Formula & System & Theory & Remark & Transition-state destabilisation relative to the clean surface, both energies referenced to the gas (positive = less stable) [eV] \\
\hline
(CH₃)₂NNH₂(a) → CH₃N(CH₂)NH₂(a) + H(a) on the Mo(110) surface with a preadsorbed oxygen density of 10.7 atoms/nm² & A = 1.12 nm² & optB88-vdW//rev-vdW-DF2 & the same calculation in rev-vdW-DF2 missed its lab check on clean surfaces' barriers; the layer has a lower arrangement that the search missed; the barrier may be too high, as the path starts above the reactants' lowest state; the layer rearranges into a higher form than its reference, and a lower one may exist & 0.86 \\
reaction chd* → cyclo[CH2CHCHCHCHCH]* + H* on Rh(111) precovered with 1.9 (EtCp) per nm² & 1.57 nm² cell, chd: 1,3-cyclohexadiene & rev-vdW-DF2 & this method missed its lab check on clean surfaces' barriers; the clean surface's cell may differ in width; the clean surface's value is doubtful & 0.40 \\
decomposition of surface-bound RhCl₃ to surface-bound RhCl₂ and Cl on Si-terminated MnP-type RhSi(011) (b < a < c) bearing a Rh precoverage of 20.2 per nm² & A = 1.58 nm² & optB88-vdW//rev-vdW-DF2 & the same calculation in rev-vdW-DF2 missed its lab check on clean surfaces' barriers; the saddle is mainly another motion than the bond's breaking; the clean surface's value is doubtful & -1.47 \\
the reaction CoH(PF3)4* → CoH(PF3)3* + PF3* on Co/Si-terminated CoSi(100) precovered with 14.1 Si per nm² & 1.56 nm² cell & rev-vdW-DF2 & this method missed its lab check on clean surfaces' barriers; the clean surface's value is doubtful & 0.87 \\
HCHO* → HCO* + H* on Ru(0001) at a MeCp precoverage of 1.9 nm⁻² & 1.59 nm² cell & optB88-vdW//rev-vdW-DF2 & the same calculation in rev-vdW-DF2 missed its lab check on clean surfaces' barriers; the clean surface's cell may differ in width & -0.07 \\
Si$_3$H$_8$* + I* → SiH$_3$SiH$_2$SiH$_2$* + HI* step on Si-terminated TaSi$_2$(10-12) bearing an I precoverage of 6.5 atoms per nm² & 1.53 nm² cell & r²SCAN+rVV10//rev-vdW-DF2 & the same calculation in rev-vdW-DF2 missed its lab check on clean surfaces' barriers; the barrier may be too high, as the path starts above the reactants' lowest state; the surface itself rearranges; the layer rearranges into a higher form than its reference, and a lower one may exist; the search may have missed a lower arrangement of the layer; a lower path, on which other bonds change too, may exist; it binds differently on the clean surface; the clean surface's value is doubtful & 3.65 \\
reaction Ir(hfac)(CO)$_2$* → Ir(CF$_3$C(O)CC(CF$_3$)O)(CO)$_2$* + H* on Ir(111) precovered with 11.2 Al per nm² & 1.61 nm² cell, hfac: hexafluoroacetylacetonate & optB88-vdW//rev-vdW-DF2 & the same calculation in rev-vdW-DF2 missed its lab check on clean surfaces' barriers; the surface itself rearranges; the layer rearranges into a higher form than its reference, and a lower one may exist; the search may have missed a lower arrangement of the layer; only an estimate, as no saddle converged; it binds differently on the clean surface; further bonds break past the saddle & -1.95 \\
the reaction SiF* → F* + Si* on Si-terminated NbSi2(10-12) precovered with 13.7 Si per nm² & 1.53 nm² cell & optB88-vdW//rev-vdW-DF2 & the same calculation in rev-vdW-DF2 missed its lab check on clean surfaces' barriers; the layer has a lower arrangement that the search missed; the surface itself rearranges & -0.19 \\
the reaction SiH3N(CH3)2* → SiH2N(CH3)2* + H* on Si-terminated Mo3Si(110) precovered with 8.9 Si per nm² & 1.35 nm² cell & optB88-vdW//rev-vdW-DF2 & the same calculation in rev-vdW-DF2 missed its lab check on clean surfaces' barriers; it binds differently on the clean surface & 1.57 \\
reaction Co(EtCp)2* → Co(cyclo[C(CHCH3)CHCHCHCH])(EtCp)* + H* on Si-terminated CoSi2(111) precovered with 4.0 CH3 per nm² & 1.49 nm² cell & r²SCAN+rVV10//rev-vdW-DF2 & the same calculation in rev-vdW-DF2 missed its lab check on clean surfaces' barriers & 0.75 \\
the reaction Sc(acac)3* → Sc(acac)2* + acac* on Al/Sc-terminated Al3Sc(111) precovered with 15.3 Al per nm² & 2.03 nm² cell, acac: acetylacetonate & optB88-vdW//rev-vdW-DF2 & the same calculation in rev-vdW-DF2 missed its lab check on clean surfaces' barriers; the barrier may be far too high, as the path may not begin at the reactant's lowest pose; the surface itself rearranges; DFT didn't follow the whole path; it binds differently on the clean surface & 0.80 \\
reaction Ti(N(CH3)2)2Cl2* → Ti(CH3NCH2)(N(CH3)2)Cl2* + H* on Al-terminated Al3Ti(110) precovered with 8.6 Cl per nm² & 1.4 nm² cell & RPBE//rev-vdW-DF2 & the surface itself rearranges; may include a further rebuilding of the surface; the layer is metastable; it binds differently on the clean surface & 0.40 \\
reaction IrCl(CO)3* → Ir(CO)3* + Cl* on Si-terminated IrSi(011) (axes b < a < c) precovered with 7.6 Cl per nm² & 1.57 nm² cell & optB88-vdW//rev-vdW-DF2 & the same calculation in rev-vdW-DF2 missed its lab check on clean surfaces' barriers; the barrier may be far too high, as the path may not begin at the reactant's lowest pose; the layer rearranges into a higher form than its reference, and a lower one may exist; it binds differently on the clean surface & 2.74 \\
reaction Al(C2H5)3* → Al(C2H5)2* + C2H5* on Al/Ni-terminated NiAl(110) precovered with 3.0 Me-amd per nm² & 1.64 nm² cell, Me-amd: N,N'-dimethylacetamidinate & optB88-vdW//rev-vdW-DF2 & the same calculation in rev-vdW-DF2 missed its lab check on clean surfaces' barriers; the barrier may be too high, as the path starts above the reactants' lowest state; it binds differently on the clean surface; the clean surface's cell may differ in width & 2.10 \\